Simulation summary

A surface O atom (bonded to Zn and Ga, and to Si of the adsorbate; 0.5 Å below the adsorbate-free surface's top heavy atom) beside reacted SiH2Cl2 (split into ClH2Si (on O) and Cl (on Ga)) on amorphous InGaZnO₄ surface with OH at an areal density of 6.9 nm⁻² (θ = 0.86 nm⁻²) was studied in PBEsol ΔSCF on r2SCAN+rVV10 geometries (remark: its lab check passed, but had no case like this; one small patch, and a learned potential made the glass; the surface is metastable, as it has a lower form; other products may be lower), where its O 1s core ionization energy (relative to the vacuum level of the surface with no adsorbate, calibrated using one experimental peak) equals 536.36 eV and its O 1s CLS relative to the substrate component equals 1.72 eV.

Within PBE0-D3(BJ), gaseous AsMe2(SMe) is found to have an As-C bond length (central atom to ligand) of 1.964 Å, an As-S bond length (central atom to ligand) of 2.239 Å, an intrinsic atomic orbital charge on the central As of 0.52 e and a Bader charge of the central As atom of 0.89 e.